Calculated properties

Task: estimate the r2SCAN+rVV10 result for a Zr atom (in C12H34N4Zr; bonded to 4 N, and to O of the surface) of reacted Zr(NEtMe)4 (turned into C12H34N4Zr (with H2 from the slab, on O)) on SiO$_2$ (amorphous, 4.1 surface OH per nm²) (coverage 0.69 per nm²) (remark: one small patch, and a learned potential made the glass; the surface is metastable, as it has a lower form; other products may be lower).
Answer: shortest bond length Zr-N 2.03 Å, longest bond length Zr-N 2.43 Å, bond length Zr-O (to the surface) 1.98 Å and height above the adsorbate-free surface's top heavy atom 1.5 Å